Calculated properties

LaAuO2 [Pnnm, orthorhombic] | MACE-MPA-0 (machine-learned potential) | bulk elastic modulus: 72 GPa
Au5Sn [R32, rhombohedral], -3% (11-20) biaxial strain | DFT-PBEsol (remark: doubtful) | total energy per atom referenced to zero strain: 13.56 meV/atom
Zr2Si5C7 [R3m, rhombohedral] | PET-OMat-S (machine-learned potential) | V/N: 12.2 Å³ per atom
Ta2CoAl3 [R-3m, rhombohedral] | SevenNet-l3i5 (machine-learned potential) | ΔH_f: -0.44 eV per atom
TaV2C2 [Cmc2_1, orthorhombic] | DFT (LDA) (remark: doubtful: it includes the strain energy of another functional's geometry) | ΔH_f: -0.53 eV per atom
MnPt3 [P6_3/mmc, hexagonal], keeping the MnFe3 lattice | AM05 | N(E) within ~0.2 eV of E_F: 1.145 states/eV per atom
chalcopyrite copper gallium telluride [I-42d, tetragonal], uniaxially strained by -0.5% along [110] | DFT-HSE06 | V/N: 27.6 Å³ per atom
NaInBiH [P6_3mc, hexagonal] | AM05 (remark: doubtful: the gap is so narrow that the bands may be crossed or inverted) | calculated min. direct gap: 0.129 eV
Y3PdZn2 [P4/mmm, tetragonal], uniaxially strained by +2.4% along [001] | DFT (LDA) | N(E) within ~0.2 eV of E_F: 0.743 states/eV per atom
Ta4MnRu [Pmmn] | DFT-PBEsol | N(E) within ~0.4 eV of E_F: 0.634 states/eV per atom
CuAs2O6 [P-1, triclinic] | PBEsol+SOC | max. atomic spin moment m_s: 0.585 μ_B
Sr2TiNbO6 [Fm-3m, cubic] | DFT-HSE06 (remark: doubtful: it includes the strain energy of another functional's geometry) | ΔH_f: -3.14 eV per atom
Ir3Pd [Pmmn], on the lattice of Co3Pd | DFT-PBEsol | bulk elastic modulus: 844 GPa
SnGe4S3Te2 [R3m, rhombohedral] | DFT-PBEsol (remark: doubtful: the gap is so narrow that the bands may be inverted) | electron band mass: 0.13 mₑ
PbH4 [C2/c, monoclinic] | DD-r²SCANH | calculated bandgap energy: 6.81 eV
PbSnTe2 [P-1, triclinic] | r²SCAN+rVV10 | direction-averaged hole mass m_h (harmonic mean): 0.131 mₑ; vs measured: Pb0.50Sn0.50Te (alloy): hole mass = 0.385 m_e (4.5e+20 carriers per cm³, 77 K, electric susceptibility mass, p-type, infrared reflectivity)